1. tetragonal ordered Ba0.5Ca0.5InAlTe4 (space group No. 89): r2SCAN+D4 volume 35.2 Å³ per atom
2. monoclinic ordered Al0.4Sc0.6N (space group No. 12): PET-MAD-S 1.6 (machine-learned potential) volume 10.1 Å³ per atom